| formula | system | theory | remark | result |
|---|---|---|---|---|
| CH$_{2}$OH adsorbed on Rh(111) with an F precoverage of 11.9 nm⁻² | 1.01 nm² cell | rev-vdW-DF2 | this method missed its lab check on clean surfaces; includes a transfer of charge that depends on the cell, and is probably overstated; it binds differently on the clean surface | ΔΔE_ads vs. clean surface (positive = weaker binding) -0.96 eV |
| vapor-phase ligand metathesis of BBr(CH$_{3}$)$_{2}$ with Al(CH$_{3}$)$_{3}$ giving B(CH$_{3}$)$_{3}$ and Al(CH$_{3}$)$_{2}$Br | - | r2SCAN-D4//ωB97X-D3(BJ) | not checked against measurements | 298 K reaction enthalpy -85.3 kJ/mol |
| amorphous oxide of Ga and Zn in the atomic ratio 5:1 | O atom (bonded to 3 Ga; 2.94 Å from the defect) at an O vacancy (charge +2; the missing O was bonded to 3 Ga; nearest metals Ga at 2.1 Å, Ga at 2.6 Å, Ga at 2.7 Å, Ga at 2.9 Å and Ga at 3.8 Å) | HSE06 on r2SCAN geometries | such values missed their lab check; a learned potential made the glass; includes a lasting rearrangement of the glass | oxygen-17 quadrupolar coupling C_Q 6.94 MHz |
| an O vacancy near the interface of Al2O3 on As-terminated GaAs(001) | 1.8 Å into the amorphous Al2O3 from interface 1, the upper As-terminated (001) face of GaAs against Al2O3, at a site bonded to 3 Al | TASK | one site in one model; the same calculation in HSE06 missed its lab check | effective correlation energy U (negative for negative-U behavior), charge state -1 0.01 eV |